Simulation summary

Task: estimate the HSE06 result for Bi2OF4 (space group Cmcm, #63).
Answer: computed band gap 4.03 eV

Q: What does r²SCAN+rVV10 give for Tl5Cu4Sc10S20 (space group Cmcm, #63)?
A: The shear modulus is 36 GPa and the Young's modulus is 91 GPa.

Q: What does r2SCAN give for Nb4AuC3 (space group P6_3/mmc, #194)?
A: The volume is 13.1 Å³/atom.

Q: What does r2SCAN give for TiO2 (space group P21/m)?
A: The magnetic moment is 0.00 μB/atom.

Q: What does r2SCAN give for Mn4GeSi3 (space group R3, #146)?
A: The bulk modulus is 168 GPa.

Task: estimate the r2SCAN result for a neutral vacancy on the oxygen sublattice in Dy2MgHfO6 (space group P2_1/c, #14) (O-rich).
Answer: formation energy 7.09 eV

Q: What does r2SCAN give for IrPd2TlAl2 (space group P4/nmm, #129)?
A: The magnetic moment is 0.00 μB/atom.

Q: What does r2SCAN give for Hf5Hg3N3 (space group P6_3mc, #186)?
A: The magnetic moment is 0.00 μB/atom.

Task: estimate the r2SCAN result for Ti4VN5 (space group C2/m, #12).
Answer: formation energy -1.81 eV/atom

Task: estimate the PET-MAD corrected by r²SCAN+U, by classical dynamics result for BaLaF5 (space group C2/c, #15) (element: F, temperature: 800, vacancies: 0) (remark: from a line fitted to a curved Arrhenius plot, from simulated cells that differ widely).
Answer: activation energy of F's diffusion in the perfect crystal, in dynamics under a potential corrected by DFT 0.42 eV

Task: estimate the r2SCAN result for KCo4Ga6 (space group Cmmm, #65).
Answer: shear modulus 23 GPa and Young's modulus 60 GPa

Task: estimate the G0W0 with spin-orbit coupling result for W2As3S4 (space group P312, #149).
Answer: computed band gap 1.40 eV